Calculated properties

* Cd2Ta2O7 in Fd-3m: r2SCAN mean phonon frequency (Cd) 98 cm-1, mean phonon frequency (Ta) 173 cm-1, mean phonon frequency (O) 419 cm-1
* ZrMgBi2O6 in R3, #146: r2SCAN mean phonon frequency (Bi) 98 cm-1, mean phonon frequency (Mg) 307 cm-1, mean phonon frequency (Zr) 226 cm-1, mean phonon frequency (O) 379 cm-1